Within r²SCAN+SOC, a neutral krypton interstitial defect (Kr_i) in orthorhombic caesium sulphide (Cs2S) [Pnma] (Cs-rich case, periodic cell with 48 atoms) (remark: doubtful: it includes the strain energy of another functional's geometry) is found to have a formation energy E_f of 1.4 eV. Within DFT (LDA), a neutral titanium vacancy (V_Ti) in monoclinic TiGe3O8 [P2/m] (48-atom supercell, referenced to the pure elements) (remark: doubtful: it includes the strain energy of another functional's geometry) is found to have a formation energy E_f of 15.9 eV. A neutral hydrogen vacancy (V_H) in cubic Li4HF3 [Pm-3m] (32-atom supercell, referenced to the pure elements) was studied in DFT (LDA) (remark: doubtful: it includes the strain energy of another functional's geometry), where its formation energy E_f equals 2.1 eV. A neutral sulfur antisite on the selenium site (S_Se) (next to 2 Nb and 1 Pd) in monoclinic Nb2PdS2Se4 [C2/m] (27-atom supercell, referenced to the pure elements) was studied in DFT-HSE06 (remark: doubtful: it includes the strain energy of another functional's geometry), where its formation energy E_f equals -0.1 eV.